Computed values

ordered AlIn0.5Ga0.5O3 in P-6m2 was studied in PBE, where its mean electron effective mass equals 0.27 m_e.

Within SCAN, Sr2TiSnO6 in P4/mmm (remark: doubtful) is found to have a mean electron effective mass of 0.70 m_e.

ordered Sn0.5Ge0.5O2 in P-42_1m was studied in r2SCAN, where its mean electron effective mass equals 0.22 m_e.

Al6P5As in Cm was studied in r2SCAN (remark: doubtful), where its mean electron effective mass equals 0.32 m_e.